Computed values

rev-vdW-DF2 predicts that solid In(Me)3 (molecular crystal, space group P42/n, 8 formula units per primitive cell) (remark: this method missed its lab check on differences between like compounds; the crystal has an imaginary mode) has a zero-point energy contribution to the sublimation enthalpy of -5.7 kJ mol⁻¹.

DFT-r2SCAN predicts that an In atom (bonded to 6 O; 2.81 Å from the defect) at interstitial H (charge -1; as a hydroxyl; nearest metals Ga at 2.4 Å, In at 2.5 Å, In at 2.8 Å, In at 3.2 Å and Zn at 3.3 Å) in amorphous InGaZnO4 (cooled at 3 K/ps) (remark: not checked against measurements; a learned potential made the glass; it may ionize in a larger cell; metals trap two of the electrons, and in HSE06 such forms are almost never as stable as charge +1; includes a lasting rearrangement of the glass; without the cell's charged background, about 0.2 eV higher per unit of positive charge; with the core hole its sign may differ) has an initial-state indium 1s core-electron binding energy minus its mean value in the film without defects of -0.08 eV and an initial-state chemical shift of the In 1s XPS binding energy from the same atom's defect-free value of -0.13 eV.

r²SCAN+rVV10 predicts that Hf in place of Al at the 180° domain wall on (11-20) in wurtzite AlN (the armchair inversion boundary, charge +1, one defect per 107 Å² of wall) (remark: not checked against measurements; uncorrected for its images' field, which can attract the wall) has a defect–domain-wall binding energy (positive = attractive) of 0.013 eV and a magnitude of the defect energy difference between the two domains of 0.000 eV.

r²SCAN+rVV10 predicts that a lone hafnium adatom on the graphene surface (remark: this method missed its lab check on barriers; assumes that the spin changes freely along the path; functionals disagree on its spin) has an E_a for hopping along the fast-diffusion direction of 0.380 eV.

DFT-PBEsol gives wurtzite Al0.67Sc0.33N with Be on 12.5% of the cation sites and compensating vacancies on 4.17% of the N sites (stress-free, one quasi-random Al26Sc16Be6N46 cell) (remark: not checked against measurements) a unit-cell dimension a of 3.280 Å and a c of 4.817 Å.

ωB97M-V//ωB97X-D3(BJ) predicts that gaseous HCOF (name: formyl fluoride) has a proportion of O 2p character in the vertically ionised molecular orbital of 78 %, a proportion of F 2p character in the vertically ionised molecular orbital of 9 %, a proportion of H 1s character in the vertically ionised molecular orbital of 9 % and a root-mean-square (RMS) radius of the orbital from which the electron is removed in vertical ionization of 1.2 Å.

optB88-vdW//rev-vdW-DF2 predicts that dissociation of adsorbed HCHO into HCO* and H* on Si-terminated Mo3Si(110) (remark: the same calculation in rev-vdW-DF2 missed its lab check) has a reaction barrier measured from the adsorbed reactant of 0.60 eV and an E_a,app (from the gas-phase reactant) of -0.71 eV.

DFT-PBEsol predicts that Al-substituted rutile TiO2 with interstitial hydrogen (8-f.u. supercell, 1 Al_Ti, 1 H_i) (lowest arrangement found, stress-free, space group P1, the ideal rutile cell's axes a ≤ b) (remark: not checked against measurements; undoped rutile TiO2 comes out much too soft; includes local shifts around the defects) has a mean polar displacement Δ_Ti along a of 0.046 Å, a mean Ti polar displacement along the b axis of 0.004 Å, a polar displacement parallel to c averaged over titanium sites of 0.053 Å and a polarization estimated from nominal ionic charges of 11.9 μC cm⁻².

r²SCAN+rVV10 predicts that the reaction SiH3CH3(g) → SiH2CH3* + H* (dissociative adsorption) at the two atoms of one dimer (bare Si and bare Si) on clean Si0.5Ge0.5(001)-(2×1) (2.46 nm² cell) (remark: not checked against measurements; one random arrangement of the alloy) has an E_ads of the unreacted molecule (negative = bound) of -0.51 eV and a reaction energy relative to the separated reactants of -2.27 eV.

r²SCAN ΔSCF on r²SCAN+rVV10 geometries predicts that a surface O atom (bonded to H and Si, and to Nb of the adsorbate; donating an H bond to O; level with the adsorbate-free surface's top heavy atom) beside intact adsorbed Nb(OEt)5 on hydroxylated α-cristobalite SiO2(101) (single silanols, 4.9 OH/nm²) (coverage 0.61 per nm²) (remark: its lab check passed, but had no case like this) has an O 1s core-electron binding energy (CEBE) from the adsorbate-free substrate's vacuum level on a scale anchored to one measured line of 538.79 eV, an oxygen 1s core-electron binding energy shift (ΔCEBE) from the same level in the substrate of 0.82 eV, an initial-state part of BE(O 1s) − BE(substrate O 1s) of 0.75 eV and an O 1s final-state shift vs. the substrate line of 0.07 eV.

LAK on r²SCAN geometries gives an O atom (bonded to 4 In; to 3 In without the defect; 2.53 Å from the defect) at an O vacancy holding one H (charge +1; as H on metal; the missing O was bonded to 4 In; nearest metals In at 2.2 Å, In at 2.3 Å, In at 2.5 Å, In at 2.7 Å and Zn at 2.9 Å) in amorphous InZnO_x (In/Zn = 5/1) (remark: such values missed their lab check; a learned potential made the glass) an electric quadrupole coupling constant C_Q of the O-17 nucleus of 2.80 MHz.

DFT-HSE06 predicts that an O vacancy with added N near the interface of amorphous HfO2 on amorphous In3GaZn2O8 (6.4 Å into the amorphous In3GaZn2O8 from interface 1) (remark: one site in one model; one charge is only metastable; the glass itself may hold the carrier; includes a wider rearrangement of the stack; this method missed its lab check) has a (+2/+1) charge transition level above the VBM of amorphous In3GaZn2O8 of 2.42 eV.